Calculated properties

ordered AlSb0.25As0.75 (P-43m, No. 215), (210) slab, outermost layer Al, subsurface SbAs, from the bulk band edges; r2SCAN+rVV10; electron affinity χ: 4.09 eV
MgZn3S4 (Pm), (001) surface, ending in ZnS over ZnS and ZnS, from the bulk band edges; HSE06; electron affinity χ: 3.45 eV